formula & space group & system & method & remark & formation energy [eV per atom] \\
\hline
rhombohedral VTe$_{2}$ & R3m & two-dimensional crystal, 1 layer & rev-vdW-DF2 & - & -0.21 \\
monoclinic CsHgBrCl$_{2}$ & P2$_{1}$/m & - & HSE & doubtful: it relaxed to a cell whose proportions differ from the given one's by over 8% & -1.27 \\